Computed values

Calculations on the second transition state in the aqueous oxidation of the Ge-Ge bond of Ge(OH)2-Ge on an edge of a ten-atom cage cut from germanium and capped with H, as on a (100) face (a cluster model of germanium) by HO2⁻ (3 further explicit waters, etchant at 1 mol/L, multistep oxidation; at this point: Ge-O forms, Ge-Ge breaks, O-O breaks and H transfer) with ωB97M-V/SMD//B3LYP-D4 yield a Wiberg bond index of the Ge–Ge bond to the leaving group of 0.62, an IAO-derived charge of the germanium center of 1.10 e and a q_IAO(leaving Ge) of 0.02 e. Calculations on the first transition state in the aqueous cleavage of the Ge-Ge bond of GeH(GeH3)(OH)-GeH3 (a cluster model of germanium) by F⁻ with NH4⁺ (3 further explicit waters, etchant at 1 mol/L, its parts already together, direct path with no adduct; at this point: Ge-F forms and Ge-Ge breaks) with ωB97M-V/SMD//B3LYP-D4 yield a Wiberg bond index of the Ge–Ge bond to the leaving group of 0.21, an IAO-derived charge of the germanium center of 1.01 e, a q_IAO(leaving Ge) of -0.35 e and a Wiberg bond order (WBO) of the forming germanium–fluorine bond of 0.51. Calculations on the first transition state in the aqueous oxidation of the Ge-Ge bond of Ge(OH)2F-GeH3 (a cluster model of germanium) by HO2⁻ (3 further explicit waters, etchant at 1 mol/L, multistep oxidation; at this point: Ge-O forms) with ωB97M-V/SMD//B3LYP-D4 yield a Wiberg bond index of the Ge–Ge bond to the leaving group of 0.90, an IAO-derived charge of the germanium center of 1.38 e, a q_IAO(leaving Ge) of 0.28 e and a Wiberg bond order (WBO) of the forming germanium–oxygen bond of 0.06.